Simulation summary

Q: What does r²SCAN+rVV10 with HSE06 band edges give for a film of rubidium fluoride (100) on barium metaniobate (021)?
A: The valence band step from the substrate to the film is -1.05 eV and the conduction band step from the substrate to the film is 2.35 eV.

Q: What does r2SCAN give for PbY2TiTa2O12 in P-1?
A: The formation energy is -3.07 eV per atom.

Q: What does r²SCAN+rVV10 with HSE06 band edges give for Cmcm Nb2B3(010) on Pm-3m KTaO3(110) (remark: this method failed a lab check: a barrier's change between two metals on one substrate)?
A: The n-type SBH is -0.0415 eV and the p-type SBH is 3.47 eV.

Q: What does HSE06+SOC give for the junction between germanium and magnesium sulfide on a (110) Ge substrate (remark: this method failed a lab check: barrier for electrons)?
A: The conduction band step from the first layer to the second layer is 0.501 eV.

Q: What does r²SCAN+rVV10 give for a lead sesquioxide (10-1)/lanthanum yttrium oxide (100) junction?
A: The ideal work of separation (W_sep) is 1.91 J/m2, the shortest interatomic distance across the interface is 2.15 angstrom and the interface dipole Δ is 0.484 eV.

Task: estimate the r²SCAN+rVV10 result for an osmium(0001)/germanium(111) junction, fit 3 (remark: this method failed a lab check: work of separation).
Answer: ideal work of separation (W_sep) 2.87 J/m2

Task: estimate the r²SCAN+rVV10 with HSE06 band edges result for Pnma TiSi(210) on Fd-3m C(100), fit 2 (remark: this method failed a lab check: a barrier's change between two metals on one substrate).
Answer: n-type SBH 4.31 eV and p-type SBH 0.993 eV

Task: estimate the PBEsol result for monoclinic NaTh2B3N6 in C2/c.
Answer: calculated minimum direct energy gap 1.64 eV and calculated band gap including spin-orbit coupling 1.60 eV

Task: estimate the r²SCAN+rVV10 result for a hexagonal gallium nitride (11-20)/BiGaO3(001) junction.
Answer: ideal work of separation (W_sep) 2.03 J/m2, shortest interatomic distance across the interface 1.88 angstrom and interface dipole Δ -0.149 eV

Q: What does r²SCAN+rVV10 give for a strontium stannate (001)/copper indium diselenide (110) junction?
A: The ideal work of separation (W_sep) is 1.20 J/m2, the shortest interatomic distance across the interface is 1.96 angstrom and the interface dipole Δ is -0.533 eV.

Task: estimate the r2SCAN result for the titanium digermanide–aluminum arsenide (001) interface.
Answer: interface energy E_int 1.03 J/m2

Q: What does r²SCAN+rVV10 give for a rubidium chloride (100)/thallium antimony telluride (10-14) junction?
A: The ideal work of separation (W_sep) is 0.313 J/m2, the shortest interatomic distance across the interface is 3.25 angstrom and the interface dipole Δ is -0.963 eV.

Q: What does r²SCAN+rVV10 give for a tetragonal lead titanate (100)/SiGe(110) junction?
A: The ideal work of separation (W_sep) is 1.04 J/m2, the shortest interatomic distance across the interface is 1.62 angstrom and the interface dipole Δ is -1.16 eV.

Q: What does r²SCAN+rVV10 give for a beryllium oxide (11-20)/RbHoSe2(0001) junction, fit 2?
A: The ideal work of separation (W_sep) is 0.166 J/m2, the shortest interatomic distance across the interface is 3.09 angstrom and the interface dipole Δ is 0.285 eV.

Task: estimate the r²SCAN+rVV10 with HSE06 band edges result for gold(111) on top of calcium oxide (100) (remark: this method failed a lab check: a barrier's change between two metals on one substrate).
Answer: n-type SBH 3.86 eV and p-type SBH 1.45 eV

Task: estimate the HSE06+SOC result for the junction between Ga0.0625In0.9375As and Al0.5In0.5As on a (001) In0.875Al0.125As substrate.
Answer: conduction band step from the first layer to the second layer 0.641 eV, valence band step from the second layer to the first layer 0.176 eV, calculated E_g(first layer) 0.322 eV and calculated E_g(second layer) 1.14 eV